Calculated properties

GeBiSbTe4 [R3m] was studied in HSE06 (remark: doubtful: the step to a band edge, which was taken from another method's bands, may not hold here), where its theoretical band gap equals 0.4 eV. Experiment gives GeBiSbTe4 (trigonal, R-3m) a band gap of 0.2 eV.
Within r2SCAN+SOC, ThB12 (thorium dodecaboride) [Fm-3m] is found to have a mean density of states in a window of roughly ±0.4 eV centred on EF of 0.122 states/eV per atom.
Within r2SCAN+D3(BJ), a sheet of W2S3Te [Pmc21] (2 layers) is found to have a cleavage energy Ecl of 0.5 J/m2.
A substitutional phosphorus impurity at the germanium site (next to 3 Ge and 1 Sn) in SnGe3 [P6_3mc] (1 in 24) was studied in B3LYP (remark: doubtful), where its total magnetic moment per cell equals 0.005 μB and its largest local magnetic moment (spin contribution) equals 0.000 μB.
Ba2FeTaO6 (barium iron tantalate) [P4/mmm] was studied in GGA-PBE, where its largest local magnetic moment (spin contribution) equals 3.558 μB, its G_Hill equals 84.07 GPa, its VRH Young's modulus equals 208.8 GPa, its elastic stiffness constant C11 equals 291.4 GPa, its elastic stiffness constant C12 equals 77.91 GPa and its elastic stiffness constant C13 equals 88.66 GPa.
Within MACE-MPA-0 (machine-learned potential), CdHgAsI [R3m] is found to have a heat of formation of -0.2 eV per atom.
Mn3ZnF8 [P2/m] was studied in HSEsol, where its largest local magnetic moment (spin contribution) equals 4.652 μB.
In2AlAs2Sb [Imm2] was studied in PET-OMAD-S+D3(BJ) (machine-learned potential), where its lowest q = 0 optical phonon frequency ν_opt (minus sign if imaginary) equals 44.32 cm^-1.
Within r²SCAN, Na2ClBr(11-20) [R-3m] (8.0 Å film) is found to have a surface energy per unit area of 0.3 J/m2.
Within GGA-PBEsol, a substitutional aluminum impurity at the indium site in InGaZnO4 (indium gallium zinc oxide) [R3m] (1 in 4) is found to have a unit-cell parameter a of 3.269 Å, a cell parameter along the c axis of 25.68 Å, a mean dopant–neighbour distance over the 6 closest atoms of 1.987 Å and a volume change per atom of -3.326 %.
Neutral interstitial indium in InAl2As3 [P3m1] (54-atom cell, from the pure elements) was studied in PET-OMat-S (machine-learned potential), where its ΔEf equals 2.9 eV.
A neutral missing silicon atom (next to 1 Ge and 3 Si) in Sn3Ge4Si3 [Cm] (30-atom cell, from the pure elements) was studied in GGA-PBEsol (remark: doubtful), where its ΔEf equals 0.8 eV.
Within LAK, a neutral Mn-on-Si antisite in Mn3Si [Fm-3m] (32-atom cell, Mn-rich) (remark: doubtful: it includes the strain energy of another functional's geometry) is found to have a ΔEf of 2.0 eV.
An ultrathin sheet of WMoS2Se2 [Cm] (2 layers) was studied in HSE06@PBE (remark: doubtful), where its electron affinity χ equals 3.7 eV.
Within GGA-PBEsol, Ti2VN3 [I4/mmm] is found to have an average volume per atom of 9 Å3/atom.
Within r2SCAN+D3(BJ), a film, in (0001) orientation, of K (elemental potassium) (about 8 Å thick) is found to have a mean density of states in a window of roughly ±0.2 eV centred on EF of 0.728 states/eV per atom.
The (001) surface of AlN [Fm-3m] (10.1 Å film) was studied in PET-OMat-S (machine-learned potential), where its surface energy per unit area equals 1.3 J/m2.
Within r²SCAN, Pb substituting for Al in Sc3AlN4 [I4/mmm] (1 in 4) is found to have a substitution energy of 5.4 eV.
SnGeO4 [Pnc2] was studied in HSE06@PBE, where its theoretical largest eigenvalue gap in the neighborhood of the Fermi level equals 2.684 eV and its theoretical gap between the highest occupied and lowest unoccupied levels equals 2.684 eV.
C54-titanium disilicide(100) (7.1 Å film) was studied in PET-OMAD-S (machine-learned potential), where its surface energy per unit area equals 2.3 J/m2.
zincblende indium monophosphide [F-43m] was studied in PBE0@PBE, where its theoretical band gap equals 1.8 eV. In experiments on it, the band gap is 1.34 eV (298 K).
A neutral missing bromine atom in α-hafnium nitride bromide (24-atom cell) was studied in PBE+D3(BJ), where its total magnetic moment per cell equals 1 μB and its largest local magnetic moment (spin contribution) equals 0.057 μB.
Within GGA-PBE, a substitutional gallium impurity at the boron site in wurtzite boron monophosphide (1 in 18) is found to have a substitution energy of 1.9 eV.
Within GGA-PBEsol, SiCO4 [C2221] is found to have a unit-cell parameter a of 6.263 Å, a cell length b of 6.266 Å and a cell parameter along the c axis of 6.237 Å.